Compound; Symmetry; Case; Method; Volume [A^3/atom]
Nb3AsP2; C2, monoclinic; +0.8% (001) biaxial strain; PET-OMAD-S (machine-learned potential); 16.3